We ran transition-state theory on ωB97M-V//r2SCAN+rVV10 on the reaction Hf(NMe2)4 → Hf(NMe2)3* + NMe2* (Hf(NMe2)4 = tetrakis(dimethylamido)hafnium) at a full inhibitor layer of aniline (bound by aniline → C6H6N* + H*; 1.7 per nm²), less one molecule per cell, on clean amorphous HfO₂ (in-plane cell area 1.19 nm², pressure of the gas 10 Pa) (remark: not checked against measurements; from a constrained structure, not a true saddle; one patch of a glass that a learned potential made; other bonds change too; the constraint may raise the top; the reference layer relaxed to a lower form; with estimated vibrations) and found that its log kb (base 10, backward reaction, s⁻¹) at 250 °C is -6.1.

We ran transition-state theory on optB88-vdW//r2SCAN+rVV10 on the reaction Ru(tmm)(CO)3 → Ru(tmm)(CO)2* + CO* (Ru(tmm)(CO)3 = tricarbonyl(trimethylenemethane)ruthenium) at a full inhibitor layer of octylphosphonic acid (bound by OctPO3H2 → PC8H18O3* + ½ H2; 5.0 per nm²) on bare TiN(100) (1.78 nm² cell, gas at 10 Pa) (remark: not checked against measurements; from a constrained structure, not a true saddle; with estimated vibrations) and found that its decadic logarithm of the rate coefficient in s⁻¹ for reaction out of the adsorbed state at 250 °C is -40.7.

When the reaction [C4H9S]* + Si(NCO)4 → NCO* + [C4H9S]Si(NCO)3 at a full inhibitor layer of butanethiol (bound by BuSH → C4H9S* + ½ H2; 5.9 per nm²), less one molecule per cell, on bare Mo(110) (1.54 nm² cell, gas at 10 Pa) is calculated with transition-state theory on optB88-vdW//r2SCAN+rVV10 (remark: not checked against measurements; from a constrained structure, not a true saddle; the separated products may be too high; the top may be a constrained point on the way into the layer; with estimated vibrations), the lg(r_net / s⁻¹) per site, competing pathways excluded, T = 150 °C is -14.6, the lg(r_net / s⁻¹) per site, competing pathways excluded, T = 250 °C is -13.0 and the lg(r_net / s⁻¹) per site, competing pathways excluded, T = 350 °C is -11.9.

When MoCl5 adsorbed on a full inhibitor layer of benzenethiol (bound by PhSH → C6H5S* + ½ H2; 2.0 per nm²) on W(110) (clean surface) (1.48 nm² periodic slab model) is calculated with optB88-vdW//r2SCAN+rVV10 (remark: not checked against measurements; the inhibitors move aside, over an unknown barrier), the energy of molecular adsorption, with negative values meaning bound is -4.11 eV.

When tetrakis(ethylmethylamido)hafnium adsorbed on low-cristobalite SiO₂(101) carrying 4.9 surface-bound NH₂ species per nm² (1.63 nm² periodic slab model) is calculated with r2SCAN+rVV10 (remark: the slab has a lower form; the surface is metastable, as it has a lower form), the change in the cell's dipole moment on adsorption (positive if its positive end points outward) is -0.62 e Å, the ZPE correction to the adsorption energy is 0.07 eV and the harmonic ΔS of adsorption at 250 °C and 1 bar is -259 J/(mol K).

We ran RPBE//r2SCAN+rVV10 on the reaction C11H19O2* + H2O → Hthd + OH* at a full inhibitor layer of 2,2,6,6-tetramethyl-3,5-heptanedione (enol) (bound by Hthd → C11H19O2* + ½ H2; 1.9 per nm²) on bare Ru(0001) (1.57 nm² cell) (remark: r2SCAN+rVV10 missed its lab check on layers' densities and losses; the reference surface relaxed to a lower form) and found that its barrier height measured from the adsorbed state is 0.52 eV, its apparent barrier (transition state vs. separated reactants) is 0.11 eV, its adsorbed-product state energy with respect to the isolated reactants is 0.06 eV, its net reaction energy with reactants and products at infinite separation is -3.16 eV and its energy of desorption of the volatile product is -3.22 eV.

We ran transition-state theory on optB88-vdW//r2SCAN+rVV10 on the reaction [C4H3S]* + Ru(tmm)(CO)3 → [C4H3S]Ru(tmm)(CO)2* + CO (Ru(tmm)(CO)3 = tricarbonyl(trimethylenemethane)ruthenium) at a full inhibitor layer of thiophene (bound by thiophene → C4H3S* + ½ H2; 4.7 per nm²), less one molecule per cell, on Cu(111) (clean surface) (in-plane cell area 1.48 nm², pressure of the gas 10 Pa) (remark: not checked against measurements; an unconfirmed saddle; the separated products may be too high; with estimated vibrations) and found that its lg(r_net / s⁻¹) per site, competing pathways excluded, T = 150 °C is -15.2, its lg(r_net / s⁻¹) per site, competing pathways excluded, T = 250 °C is -12.5 and its lg(r_net / s⁻¹) per site, competing pathways excluded, T = 350 °C is -10.7.

We ran rev-vdW-DF2//r2SCAN+rVV10 on (1-ethyl-1,4-cyclohexadiene)(ethylbenzene)ruthenium adsorbed on bare amorphous Al2O3 (1.11 nm² cell) (remark: this method missed its lab check on desorption; crowded by its periodic images; includes a rearrangement of the surface; one patch of a glass that a learned potential made) and found that its energy of molecular adsorption, with negative values meaning bound is -1.73 eV.

We ran transition-state theory on rev-vdW-DF2//r2SCAN+rVV10 on the reaction Ru(EtCp)* + H2 → RuH* + EtCpH on amorphous WO3 with 4.1 OH per nm² (a model of tungsten's native oxide), carrying the product of O-H* + Ru(EtCp)(dmpd) → O-Ru(EtCp)* + Hdmpd (in-plane cell area 1.46 nm², pressure of the gas 10 Pa) (remark: not checked against measurements; a lower path may exist; one patch of a glass that a learned potential made; the precursor's own reaction is doubtful; with estimated vibrations) and found that its kB T² d ln k/dT for the reaction from the adsorbed state at 250 °C is 1.06 eV, its decadic logarithm of the rate coefficient in s⁻¹ for reaction out of the adsorbed state at 250 °C is 2.9, its log kb (base 10, backward reaction, s⁻¹) at 250 °C is 7.7 and its log10(forward TOF / s⁻¹) at 250 °C, without the back reaction is -4.7.